When Ag2SnSeS2 in Cmc21 is calculated with r²SCAN, the shallow-donor binding energy in the hydrogenic effective-mass approximation is 10.2 meV, the hydrogenic donor radius is 61.0 Å and the ε_static (point-charge screening) is 11.6.
When GaSm₂Te in No. 166 is calculated with r²SCAN, the atomic volume is 29 A^3/atom.
When CeK₂Te₃O₁₂ in No. 166 is calculated with r²SCAN, the ρ is 4.51 g/cm3, the energy above the lowest-energy combination of other phases is 41 meV per atom and the cohesive energy per atom is 4.28 eV atom⁻¹.
When In7V8WO28 in C2 is calculated with r²SCAN, the E_form is -2.2 eV atom⁻¹.